{"compound": "Cu₃Co on an amorphous HfO₂ substrate", "method": "r2SCAN meta-GGA", "remark": "a learned potential made the glass; this method failed a lab check: effective work function on HfO₂", "effective metal work function [eV]": 3.999}
{"compound": "Co₃Mo on an amorphous ZrO₂ substrate", "method": "r2SCAN meta-GGA", "remark": "a learned potential made the glass; this method failed a lab check: effective work function on HfO₂", "effective metal work function [eV]": 4.293}
{"compound": "crystalline Hf₃TaN₄ on an amorphous HfO₂ substrate, interfacial oxygen 7 nm⁻²", "method": "r2SCAN meta-GGA", "remark": "a learned potential made the glass; this method failed its lab check", "effective metal work function [eV]": 4.028}
{"compound": "crystalline MoScN2 on amorphous HfO2 with 2 O/nm² between them", "method": "r2SCAN meta-GGA", "remark": "a learned potential made the glass; this method failed its lab check", "effective metal work function [eV]": 4.725}
{"compound": "GaMg on amorphous SiO2", "method": "r2SCAN meta-GGA", "remark": "a learned potential made the glass", "effective metal work function [eV]": 3.654, "Φm of the separated electrode [eV]": 3.528, "W_sep (unrelaxed) [J/m2]": 0.940}
{"compound": "crystalline TaWC₂ on an amorphous Al₂O₃ substrate, interfacial oxygen 2 nm⁻²", "method": "r2SCAN meta-GGA", "remark": "a learned potential made the glass; this method failed its lab check", "effective metal work function [eV]": 5.071}
{"compound": "Nb₃Mg on an amorphous SiO₂ substrate", "method": "r2SCAN meta-GGA", "remark": "a learned potential made the glass", "effective metal work function [eV]": 3.327, "Φm of the separated electrode [eV]": 3.370}
{"compound": "crystalline CuRu on an amorphous ZrO₂ substrate, interfacial oxygen 4.5 nm⁻²", "method": "r2SCAN meta-GGA", "remark": "a learned potential made the glass; this method failed its lab check", "effective metal work function [eV]": 5.026}
{"compound": "crystalline Zr₃HfC₄ on an amorphous Al₂O₃ substrate, interfacial oxygen 7 nm⁻²", "method": "r2SCAN meta-GGA", "remark": "a learned potential made the glass; this method failed its lab check", "effective metal work function [eV]": 4.062}
{"compound": "largely disordered BeIr on an amorphous ZrO₂ substrate, interfacial oxygen 2 nm⁻²", "method": "r2SCAN meta-GGA", "remark": "a learned potential made the glass; this method failed its lab check", "effective metal work function [eV]": 4.252}
{"compound": "crystalline Nb₃Al on an amorphous ZrO₂ substrate, interfacial oxygen 7 nm⁻²", "method": "r2SCAN meta-GGA", "remark": "a learned potential made the glass; this method failed its lab check", "effective metal work function [eV]": 3.708}
{"compound": "NiZr on amorphous SiO2", "method": "r2SCAN meta-GGA", "remark": "a learned potential made the glass", "effective metal work function [eV]": 3.743, "Φm of the separated electrode [eV]": 3.367}
{"compound": "crystalline Ti3HfN4 on amorphous ZrO2 with 2 O/nm² between them", "method": "r2SCAN meta-GGA", "remark": "a learned potential made the glass; this method failed its lab check", "effective metal work function [eV]": 4.046}
{"compound": "crystalline Nb₃Zr on an amorphous HfO₂ substrate", "method": "r2SCAN meta-GGA", "remark": "a learned potential made the glass; this method failed its lab check", "effective metal work function [eV]": 3.642}
{"compound": "Re₃Sc on an amorphous ZrO₂ substrate", "method": "r2SCAN meta-GGA", "remark": "a learned potential made the glass; this method failed a lab check: effective work function on HfO₂", "effective metal work function [eV]": 3.780}
{"compound": "Sb₃Ir on an amorphous Al₂O₃ substrate", "method": "r2SCAN meta-GGA", "remark": "a learned potential made the glass; this method failed a lab check: effective work function on HfO₂", "effective metal work function [eV]": 4.730}
{"compound": "crystalline Nb₃WC₄ on an amorphous ZrO₂ substrate, interfacial oxygen 7 nm⁻²", "method": "r2SCAN meta-GGA", "remark": "a learned potential made the glass; this method failed its lab check", "effective metal work function [eV]": 4.187}
{"compound": "largely disordered Zr3Rh on amorphous Al2O3 with 7 O/nm² between them", "method": "r2SCAN meta-GGA", "remark": "a learned potential made the glass; this method failed its lab check", "effective metal work function [eV]": 3.954}
{"compound": "crystalline MoTaN₂ on an amorphous HfO₂ substrate, interfacial oxygen 2 nm⁻²", "method": "r2SCAN meta-GGA", "remark": "a learned potential made the glass; this method failed its lab check", "effective metal work function [eV]": 4.016}
{"compound": "Ta₃Mg on an amorphous ZrO₂ substrate", "method": "r2SCAN meta-GGA", "remark": "a learned potential made the glass; this method failed a lab check: effective work function on HfO₂", "effective metal work function [eV]": 3.554}
{"compound": "crystalline Mo₃Au on an amorphous HfSiO₄ substrate, interfacial oxygen 2 nm⁻²", "method": "r2SCAN meta-GGA", "remark": "a learned potential made the glass; this method failed its lab check", "effective metal work function [eV]": 4.681}
{"compound": "crystalline Pd3Ti on amorphous Al2O3", "method": "r2SCAN meta-GGA", "remark": "a learned potential made the glass; this method failed its lab check", "effective metal work function [eV]": 4.515}
{"compound": "crystalline Au on an amorphous Al₂O₃ substrate, interfacial oxygen 4.5 nm⁻²", "method": "r2SCAN meta-GGA", "remark": "a learned potential made the glass; this method failed its lab check", "effective metal work function [eV]": 6.757}
{"compound": "crystalline MoC on an amorphous Al₂O₃ substrate", "method": "r2SCAN meta-GGA", "remark": "a learned potential made the glass; this method failed its lab check", "effective metal work function [eV]": 4.139}